Crystal & Case & Theory & Remark & Areal density of contacts from the film's Al to the electrode's W [per nm²] & Shortest length of contacts from the film's Al to the electrode's W [Å] & Mean length of contacts from the film's Al to the electrode's W [Å] \\
\hline
a shorted capacitor of wurtzite Al0.86B0.14N (0001) between WSi2(110) electrodes & 8 cation planes thick, ordered alloy with zigzag chains of the rarer cation, tetragonal WSi2 strained to fit the film, single domain, at the interface that the polarization points away from & r2SCAN+rVV10 & not checked against measurements; an interface reacted & 7.2 & 2.80 & 3.13 \\